{"compound": "TiCdSO6", "space_group": "P312", "method": "B3LYP", "bulk modulus K [GPa]": 138}
{"compound": "Ta3VRh4", "space_group": "I4/mmm", "method": "PET-OMat-S (machine-learned potential)", "bulk modulus K [GPa]": 221}
{"compound": "Sr3SSe2", "space_group": "Immm", "method": "PBEsol+D3(BJ)", "bulk modulus K [GPa]": 53}
{"compound": "AgPt4Sr", "space_group": "F-43m", "method": "HISS", "bulk modulus K [GPa]": 154}
{"compound": "Sc2AsPSe8", "space_group": "P1", "method": "rVV10", "bulk modulus K [GPa]": 32}
{"compound": "KRbSe", "space_group": "P42/mmc", "method": "PBEsol", "bulk modulus K [GPa]": 16}
{"compound": "GaAl2P2Sb", "space_group": "Imm2", "method": "PET-OMat-S (machine-learned potential)", "bulk modulus K [GPa]": 66}
{"compound": "In2Ir", "space_group": "Fm-3m", "method": "N12", "bulk modulus K [GPa]": 115}
{"compound": "Mo2NbHfN4", "space_group": "P3m1", "method": "PBEsol", "bulk modulus K [GPa]": 331}
{"compound": "ordered YTe0.5Se1.5", "space_group": "P-4m2", "method": "PBEsol", "bulk modulus K [GPa]": 77}
{"compound": "Nb2Ag", "space_group": "P4/nmm", "method": "HSE06", "bulk modulus K [GPa]": 159}
{"compound": "In2Rh", "space_group": "I4/mcm", "method": "PBEsol", "bulk modulus K [GPa]": 93}